DFT results

GGA-PBEsol predicts that V2InN (P63/mmc) (remark: without LO-TO splitting) has a highest-frequency Γ mode without LO–TO splitting of 629 cm⁻¹. PET-OMat-S (machine-learned potential) predicts that Co1 Cu3 Ni2 Pt2 (Pmmm) (remark: without LO-TO splitting) has a highest-frequency Γ mode without LO–TO splitting of 238 cm⁻¹. PET-MAD-S 1.6 (machine-learned potential) predicts that In2GeSTe2 (P3m1) (remark: without LO-TO splitting) has a highest-frequency Γ mode without LO–TO splitting of 207 cm⁻¹. rVV10 predicts that S6 Sn2 Zr1 (R-3) (remark: without LO-TO splitting) has a highest-frequency Γ mode without LO–TO splitting of 306 cm⁻¹. GGA-PBEsol gives Nb1 Ni1 Si3 (Cmmm) (remark: without LO-TO splitting) a highest-frequency Γ mode without LO–TO splitting of 540 cm⁻¹. HSE gives Li1 Lu1 Rh1 Sb1 (F-43m) (remark: without LO-TO splitting) a highest-frequency Γ mode without LO–TO splitting of 348 cm⁻¹. rVV10 predicts that C24H18N6 (P-1) (at 1 GPa) (remark: without LO-TO splitting) has a highest-frequency Γ mode without LO–TO splitting of 3188 cm⁻¹. PET-OMAD-S (machine-learned potential) gives Cd3 Mg2 S1 Te4 (Cm) (remark: without LO-TO splitting) a highest-frequency Γ mode without LO–TO splitting of 326 cm⁻¹.